Computed values

[DFT (PBEsol)] Al1 Sb1 Ti6 (Pm-3): atomic volume = 16.7 Å³/atom